Computed values

Formula & Space group & Case & Theory & Result \\
\hline
K12Zn5GeS12 & P1 & - & HSE06 & average volume per atom 27.2 Å^3/atom \\
CaSiF6 & No. 163 & - & r²SCAN & magnetic moment per atom 0.00 Bohr magnetons per atom \\
NdNiIn & No. 189 & - & r²SCAN & density ρ 8.23 g/cc; energy relative to competing phases 4 meV atom⁻¹; DOS(E_F) 0.95 per eV per atom \\
Mg11CdZn12O24 & No. 6 & - & r²SCAN+rVV10 & electron density-of-states effective mass 0.29 m0; hole density-of-states effective mass 5.00 m0; minimum CB to CB+1 separation ΔE_min around the CBM 2.20 eV; lightest principal electron mass 0.29 m0; lowest hole effective mass in any crystal direction 1.72 m0; hole effective mass in the heaviest direction 9.31 m0 \\
Cu2SiO3(010) & No. 38 & - & r²SCAN & surface energy per unit area 0.51 J/m² \\
MgP2 & No. 92 & - & r²SCAN & modulus of elasticity in shear 25 GPa; modulus of elasticity in tension 65 GPa \\
Sr2Ca5Zn2As2Se6 & No. 164 & - & r²SCAN+rVV10 & calculated E_g^dir 1.05 eV \\
Ca3MgTi2O8 & No. 14 & - & r²SCAN & ΔE_f -3.31 eV atom⁻¹ \\
Rb2CuZn2Ga2AlS8 & Cc & - & HSE06 & calculated energy gap 3.06 eV \\
Sc2SiO5 & No. 14 & - & r²SCAN & magnetic moment per atom 0.00 Bohr magnetons per atom \\
Zr3Te4 & No. 164 & - & r²SCAN+rVV10 & density ρ 7.01 g/cc; energy relative to competing phases 86 meV atom⁻¹; cohesive energy per atom 4.99 eV atom⁻¹; DOS(E_F) 0.64 per eV per atom \\
α-EuB2O4 & - & - & r²SCAN & ΔE_f -2.87 eV atom⁻¹ \\
Ti3Mo2SiC4(10-13) & No. 194 & - & r²SCAN & surface energy per unit area 2.32 J/m² \\
Li5Zr6PtCu24 & P-4m2 & (110) surface & PBEsol & surface energy per unit area 1.65 J/m² \\
MgZn2BeTe4 & No. 121 & - & r²SCAN+rVV10 & ΔE_f -0.62 eV atom⁻¹ \\
NaLa23V7O44(PO4) & No. 1 & - & HSE06 & calculated energy gap 2.60 eV \\